formula & symmetry & case & functional & remark & result \\
\hline
amorphous TiSi2O6 & - & one H2 molecule, at one cell's bottleneck, in a ring of 2 Ti, 4 Si and 6 O atoms, centred 1.94 Å from the nearest atom of the undisturbed glass, closest contact H to O 2.26 Å & rev-vdW-DF2 on r2SCAN+rVV10 geometries & not checked against measurements; a learned potential made the glass & energy barrier for permeation from the gas phase to the highest saddle point on the most favourable path through the glass 0.40 eV \\
gaseous WOBr3 & - & name: tribromooxotungsten & binary-encounter-Bethe (BEB) theory on Hartree-Fock orbitals with an ωB97M-V threshold & not checked against measurements; Hartree-Fock's electronic state may differ from DFT's & peak total electron-impact ionisation cross-section 16.0 Å²; electron energy at the peak of the ionisation cross section 70 eV \\
La-substituted m-phase ZrO2 (P21/c) with a La cation fraction of 12.5% and a compensating O-vacancy fraction of 3.12% & - & fully relaxed, single Zr28La4O62 SQS & HSE06 on r2SCAN+rVV10 geometries & not checked against measurements; the polar phase is strongly distorted & HOMO energy relative to the polar Pca2_1 phase, anion-aligned -0.11 eV; CBM relative to the polar Pca21 phase's CBM, anion-aligned -0.16 eV \\
interstitial H near the interface of monoclinic HfO2(001) on amorphous SiO2 & - & 0.5 Å into the amorphous SiO2 from interface 1, bonded to 1 O at charge +1, bonded to 2 Hf at charge -1 & HSE06 & one site in one model; the H stays a proton, with its electrons on the stack's own atoms & net spin magnetic moment in charge state 0 1 μB; d_min of the H atom (bond to O, q = 0) 0.962 angstrom; IAO atomic charge of H for the defect in charge state 0 0.41 e; maximum Hirshfeld spin moment on a single atom (Hf), charge state 0 0.32 μB \\
indium gallium zinc oxide (InGaZnO4) & #10 & interstitial S atom, ordered cations, minimum-energy point on the diffusion path & HSE06 & a rival form or path lies close; not checked against measurements & V_rel (q = 0) 22.0 Å³ \\
amorphous In-Ga-Zn oxide (In:Ga:Zn = 1:1:4) & - & O atom (bonded to 1 Ga and 3 Zn at 1.86 to 2.09 Å), defect-free, quenched sample 1 & LAK on r2SCAN geometries & such values missed their lab check; a learned potential made the glass & ¹⁷O quadrupole coupling C_Q (eQV_zz/h) 1.99 MHz \\
amorphous In2O3 & - & In atom (bonded to 6 O at 2.14 to 2.28 Å), defect-free quenched configuration #3 & r2SCAN & such values missed their lab check, which had only other elements; a learned potential made the glass & ¹¹⁵In C_Q 118 MHz; EFG asymmetry parameter η 0.74 \\
monoclinic HfO2 & - & interstitial Au atom, total magnetization (μB): 0 for q = +1, 1 for q = 0 & r2SCAN & one charge is never the lowest (negative U); the host also self-traps holes; such values missed their lab check & full width at half maximum of the emission band at 0 K for hole capture at charge 0 0.50 eV \\
hydroxylated (111)-oriented MgO slab with 13.1 bridged OH groups per nm² & - & Cl atom (bonded to Al; accepting 2 H bonds from O) of intact adsorbed AlMe2Cl, surface concentration Γ = 1.09 nm⁻² & HSE06 ΔSCF on r2SCAN+rVV10 geometries & its lab check passed, but had no case like this & Cl 2p3/2 core-level binding energy (CLBE, from the surface's pre-adsorption vacuum level, aligned to one measured peak) 201.73 eV \\
cobalt–germanium neutral-atom pair in isolation & - & lowest state found, impact parameter b = 0, vs. Ecm & scalar-relativistic Hartree-Fock & not checked against measurements & distance of closest approach r0 at E = 1 eV 1.966 angstrom; distance of closest approach r0 at E = 3 eV 1.801 angstrom; distance of closest approach r0 at E = 10 eV 1.544 angstrom; distance of closest approach r0 at E = 30 eV 1.271 angstrom; distance of closest approach r0 at E = 100 eV 1.003 angstrom; distance of closest approach r0 at E = 300 eV 0.778 angstrom \\
one Co atom on a free-standing 1H-MoSe2 sheet with an isolated Mo vacancy & - & - & HSE06+rVV10 on r2SCAN+rVV10 geometries & the same calculation in r2SCAN+rVV10 missed its lab check & depth of the deepest binding site below the free-atom energy (positive if bound) 6.58 eV; energy change from an adatom on the pristine sheet to the most stable site -5.46 eV \\
the second transition state in the aqueous cleavage of the Si-H bond of Si(SiH3)2(OH)-H (a cluster model of silicon) by OH⁻ & - & 3 further explicit waters, etchant at 1 mol/L, associative path; at this point: Si-H breaks and 2 H transfers & ωB97M-V/SMD//B3LYP-D4 & - & Wiberg bond index (WBI) for the Si-H bond to the departing group 0.09; IAO charge on the central Si atom 1.05 e; partial charge on the leaving hydrogen from intrinsic atomic orbital analysis -0.42 e \\